Crystal	Symmetry	System	Functional	Electron affinity [eV]
Pd2GeO6	C2/m	ultrathin sheet, 1 layer	rVV10	6.60